Computed values

Formula	Space group	Method	Volume [Å³ per atom]
tetragonal In₂PAs	P-4m2	LDA	25.9